DFT results

Q: What does GGA-PBEsol give for trigonal ZrTi3Sb2P2 (P3m1, trigonal)?
A: The E_f is -1.05 eV per atom.

Q: What does GGA-PBEsol give for orthorhombic NbMo2CN2 (Amm2, orthorhombic)?
A: The E_f is -0.74 eV per atom.

Task: estimate the GGA-PBEsol result for orthorhombic Mg3WP3 (Cmcm, orthorhombic).
Answer: E_f -0.15 eV per atom

Q: What does r²SCAN give for tetragonal CuRhPt4Al6 (I4/mmm, tetragonal)?
A: The E_f is -0.88 eV per atom.

Task: estimate the LDA result for tetragonal KNaMg2As2 (P4mm, tetragonal).
Answer: E_f -0.68 eV per atom

Task: estimate the GGA-PBEsol result for tetragonal ordered Zr0.5Hf0.5Ir3 (P4/mmm, tetragonal).
Answer: E_f -0.75 eV per atom

Q: What does GGA-PBEsol give for rhombohedral CaAl2TiO6 (R3, rhombohedral)?
A: The E_f is -3.09 eV per atom.

Q: What does LDA give for orthorhombic Ag3CuNi2Sn2 (Amm2, orthorhombic) (remark: doubtful: it includes the strain energy of another functional's geometry)?
A: The E_f is 0.10 eV per atom.

Q: What does AM05 give for YCd2PO6 (R-3) (remark: doubtful: it includes the strain energy of another functional's geometry)?
A: The E_f is -1.95 eV per atom.

Q: What does r²SCAN give for rhombohedral Na4ZnAsP (R3m, rhombohedral)?
A: The E_f is -0.53 eV per atom.

Task: estimate the GGA-PBEsol result for rhombohedral BeHgZn2S4 (R3m, rhombohedral).
Answer: E_f -0.67 eV per atom

Task: estimate the r²SCAN result for Ti4Co7Ni (P2/m).
Answer: E_f -0.17 eV per atom

Q: What does GGA-PBEsol give for cubic Ag3VSe4 (P-43m, cubic)?
A: The E_f is -0.29 eV per atom.

Q: What does r²SCAN+rVV10 give for cubic Ba2TiTaO6 (Fm-3m, cubic)?
A: The E_f is -3.41 eV per atom.

Task: estimate the HSE06 result for Pt2AgS3 (P-3m1).
Answer: E_f -0.45 eV per atom

Task: estimate the HSE06 result for tetragonal CsCuC2 (P42/mmc, tetragonal).
Answer: E_f 0.22 eV per atom

Task: estimate the r²SCAN result for tetragonal TaCu3 (P4/mmm, tetragonal).
Answer: E_f 0.09 eV per atom

Q: What does WC give for orthorhombic Na2Au2Se3S (Amm2, orthorhombic) (remark: doubtful: it includes the strain energy of another functional's geometry)?
A: The E_f is -0.45 eV per atom.

Q: What does GGA-PBEsol give for monoclinic Cd3Hg3Se2S4 (Cm, monoclinic)?
A: The E_f is -0.40 eV per atom.

Q: What does r²SCAN give for Cs2Li2ThO4 (C2/m)?
A: The E_f is -2.47 eV per atom.

Task: estimate the PET-OMat-S (machine-learned potential) result for monoclinic Cu2CdSiSTeSe2 (Cm, monoclinic).
Answer: E_f -0.35 eV per atom

Q: What does PET-OMat-S (machine-learned potential) give for Gd2Ni2Si5Ge (Amm2)?
A: The E_f is -0.61 eV per atom.

Q: What does HSE06 give for tetragonal Ru4RhAl5 (P4/mmm, tetragonal) (remark: doubtful: it includes the strain energy of another functional's geometry)?
A: The E_f is -0.95 eV per atom.

Q: What does r²SCAN give for CdHg2Zn2S5 (Imm2)?
A: The E_f is -0.64 eV per atom.